compound	space group	case	theory	result
gold copper gallium sulfide AuCu2GaS4	I-42m	+2% biaxial strain in the (001) plane, other dimensions held	PET-OMat-S (machine-learned potential)	strain energy Es 7.626 meV per atom; mean biaxial stress (tension positive) 2.987 GPa
tetradymite-type Bi2Te2Se	R-3m	+4.5% uniaxial strain along [11-20], other dimensions held	optB86b-vdW	strain energy Es 13.88 meV per atom; applied uniaxial stress (σ > 0 for tension) 2.909 GPa
praseodymium silver oxide PrAg7O12	Im-3	+1.5% uniaxial strain along [110]	SevenNet-l3i5 (machine-learned potential)	strain energy Es -2.677 meV per atom; applied uniaxial stress (σ > 0 for tension) -1.305 GPa
chalcopyrite AgAlSe2	I-42d	+1% biaxial strain in the (001) plane	DFT (PBEsol)	strain energy Es 0.799 meV per atom; mean biaxial stress (tension positive) 0.537 GPa